{"formula": "YP5O14", "sg": "C2/c", "xc": "DFT-r2SCAN", "highest phonon frequency [cm-1]": 1404, "mean phonon frequency [cm-1]": 545, "Debye temperature of the mean phonon frequency [K]": 1045, "widest phonon gap [cm-1]": 146, "zero point energy [meV/atom]": 101.3, "isochoric specific heat at 298 K [J/(g K)]": 0.655}
{"formula": "Cs2KMnF6", "sg": "I4/mmm", "xc": "r2SCAN+U", "mean phonon frequency (Cs) [cm-1]": 62, "mean phonon frequency (K) [cm-1]": 157, "mean phonon frequency (Mn) [cm-1]": 303, "mean phonon frequency (F) [cm-1]": 237}
{"formula": "SnBa", "sg": "Cmcm", "xc": "DFT-r2SCAN", "resistivity at 300 K (a) [μΩ cm]": 65, "resistivity at 300 K (b) [μΩ cm]": 300, "resistivity at 300 K (c) [μΩ cm]": 39}
{"formula": "Mo2Sm2O7", "sg": "I4_1/a", "xc": "r2SCAN+U", "nearest neighbours (Mo–O) [Å]": 2.01, "nearest neighbours (Sm–O) [Å]": 2.26}
{"formula": "beta-sodium metagallate", "xc": "DFT-r2SCAN", "strongest Raman line [cm-1]": 440, "strongest Raman line percent of area": 70, "strongest Raman line efficiency [×10⁻⁹ per cm per sr]": 89, "total Raman efficiency [×10⁻⁹ per cm per sr]": 130, "mean electronic permittivity": 2.90}
{"formula": "VAg3S4", "sg": "P-43m", "xc": "r2SCAN and r2SCAN+rVV10", "largest Pockels coefficient [pm/V]": 0.44, "largest n3r [pm/V]": 5.61, "largest n3r over the permittivity along the field [pm/V]": 0.94, "refractive index": 2.34}
{"formula": "Mg2TeSe", "sg": "R3m", "xc": "DFT-r2SCAN", "powder d [pm/V]": 5.29, "largest d with pump and harmonic polarised alike [pm/V]": 7.32, "Miller ratio [pm/V]": 0.107}
{"formula": "In(SeO3)F", "sg": "P21/m", "xc": "DFT-r2SCAN", "static dielectric constant": 7.8}
{"formula": "Sb2SeS2", "sg": "Pnma", "xc": "r2SCAN+SOC", "remark": "The undoped crystal's own electrons and holes change the coefficient by 10 μV/K or more up to 10¹⁸ per cm³ at 600 K and up to 10¹⁹ at 900 K, and the second set's often at heavier doping and lower temperature too. Those values, of which some even have their sign reversed, hang on the gap, and on giving electrons and holes the same relaxation time. r2SCAN usually makes a gap too narrow. HSE06 gives these bands a gap of 0.73 eV", "undoped Seebeck coefficient (300 K) [μV/K]": 115, "undoped Seebeck coefficient (600 K) [μV/K]": -21, "undoped Seebeck coefficient (900 K) [μV/K]": -75}
{"formula": "La3Zn3SbSi2O14", "sg": "P321", "xc": "DFT-r2SCAN", "remark": "has imaginary modes", "electronic permittivity": 3.58, "refractive index": 1.89, "birefringence": 0.009, "reflectance below the gap": 0.095, "electronic polarisability [Å³ per formula unit]": 33.8, "highest polar longitudinal frequency [cm-1]": 984}
{"formula": "InPSe3S", "sg": "P1", "case": "at 300 K", "xc": "r2SCAN+rVV10", "median free path (heat carriers) [nm]": 42, "median speed (heat carriers) [km/s]": 1.7, "median lifetime (heat carriers) [ps]": 22}
{"formula": "monoclinic zirconium oxide", "xc": "DFT-r2SCAN", "formation energy [eV/atom]": -3.74, "experiment": "formation enthalpy = -1097.5 kJ/mol (baddeleyite, 298 K)"}
{"formula": "NdTlS2", "sg": "R-3m", "xc": "r2SCAN+rVV10", "rms displacement along one axis at 298 K (Tl) [Å]": 0.150, "rms displacement along one axis at 298 K (Nd) [Å]": 0.093, "rms displacement along one axis at 298 K (S) [Å]": 0.100}
{"formula": "AuInTe2", "sg": "I-42m", "xc": "r2SCAN+rVV10 and r2SCAN", "largest longitudinal e [C/m²]": 0.01, "size of hydrostatic d [pC/N]": 0.0, "largest thickness coupling k2 [%]": 0.0, "largest shear thickness coupling k2 [%]": 0.0, "largest clamped film e31f [C/m²]": 0.02, "largest harvesting figure [GPa]": 0.01}
{"formula": "ZrAg2Cs2Te4", "sg": "C222", "xc": "r2SCAN and r2SCAN+rVV10", "remark": "signs depend on the cell's orientation", "Pockels coefficient (r41) [pm/V]": -0.94, "Pockels coefficient (r52) [pm/V]": -0.88, "Pockels coefficient (r63) [pm/V]": -0.48}
{"formula": "CuNa2SbS3", "sg": "P2_1/c", "xc": "DFT-r2SCAN", "rms displacement at 298 K (Sb, a) [Å]": 0.106, "rms displacement at 298 K (Sb, b) [Å]": 0.106, "rms displacement at 298 K (Sb, c) [Å]": 0.119, "rms displacement at 298 K (S, a) [Å]": 0.131, "rms displacement at 298 K (S, b) [Å]": 0.129, "rms displacement at 298 K (S, c) [Å]": 0.122}
{"formula": "ZnCd5O6", "sg": "C2/m", "case": "holes", "xc": "HSE06+SOC", "Seebeck coefficient at 600 K (doping 1e+18 per cm³) [μV/K]": 821, "Seebeck coefficient at 600 K (doping 1e+19 per cm³) [μV/K]": 623, "Seebeck coefficient at 600 K (doping 1e+20 per cm³) [μV/K]": 425, "Seebeck coefficient at 600 K (doping 1e+21 per cm³) [μV/K]": 230}
{"formula": "RhTe6I3", "sg": "R-3c", "xc": "r2SCAN+rVV10", "mean phonon frequency (Rh) [cm-1]": 179, "mean phonon frequency (Te) [cm-1]": 112, "mean phonon frequency (I) [cm-1]": 68}
{"formula": "HPC-bismuth trioxide", "case": "electron transport", "xc": "HSE06+SOC", "Seebeck coefficient at 600 K (doping 1e+18 per cm³) [μV/K]": -547, "Seebeck coefficient at 600 K (doping 1e+19 per cm³) [μV/K]": -353, "Seebeck coefficient at 600 K (doping 1e+20 per cm³) [μV/K]": -186, "Seebeck coefficient at 600 K (doping 1e+21 per cm³) [μV/K]": -65}
{"formula": "BeRbF3", "sg": "P2_12_12_1", "xc": "DFT-r2SCAN", "mean on site force constant (Rb) [N/m]": 39, "mean on site force constant (Be) [N/m]": 307, "mean on site force constant (F) [N/m]": 143}
{"formula": "In2GeTe6", "sg": "C2/c", "xc": "DFT-HSE06", "electronic permittivity": 9.86, "refractive index": 3.14, "birefringence": 0.810, "reflectance below the gap": 0.267, "electronic polarisability [Å³ per formula unit]": 60.4}
{"formula": "SbOSe", "sg": "C2", "case": "300 K", "xc": "r2SCAN+rVV10", "median free path (heat carriers) [nm]": 11, "median speed (heat carriers) [km/s]": 1.7, "median lifetime (heat carriers) [ps]": 6.8}
{"formula": "Sn2IF3", "sg": "C222_1", "xc": "DFT-r2SCAN", "largest shear thickness coupling k2 [%]": 0.2, "largest clamped film e31f [C/m²]": 0.13, "largest harvesting figure [GPa]": 0.05}
{"formula": "RuBiO4", "sg": "Pc", "xc": "DFT-r2SCAN", "isochoric specific heat at 298 K [J/(g K)]": 0.319}